Simulation summary

[PBE+D3] Al3N2As (Imm2), neutral As-on-N antisite, 30-atom cell: average DOS within approximately ±0.4 eV of the Fermi level = 0.132 states/eV per atom
[PBEsol] CuGaTe2 (R3m): average DOS within approximately ±0.4 eV of the Fermi level = 0.204 states/eV per atom
[LDA] TiHf3N4 (Pmm2), neutral V_N (next to 5 Hf and 1 Ti), 32-atom cell: average DOS within approximately ±0.4 eV of the Fermi level = 0.335 states/eV per atom
[LDA] Al4CuMn (I422), neutral Al_Cu, 24-atom cell: average DOS within approximately ±0.4 eV of the Fermi level = 0.496 states/eV per atom, spin polarization near E_F = 22.89 %, net μ_spin per cell = 5.232 μB, largest local magnetic moment (spin contribution) = 1.334 μB
[WC] BiInAg9Au (Amm2): average DOS within approximately ±0.4 eV of the Fermi level = 0.291 states/eV per atom
[r²SCAN] Hf2CN (P-1): average DOS within approximately ±0.4 eV of the Fermi level = 0.211 states/eV per atom
[PBE] Nb3TaO8 (Cmmm), neutral V_Nb (site 2 of 2), 24-atom cell: average DOS within approximately ±0.4 eV of the Fermi level = 0.196 states/eV per atom
[PBE] PdPtSi (Amm2): average DOS within approximately ±0.4 eV of the Fermi level = 0.208 states/eV per atom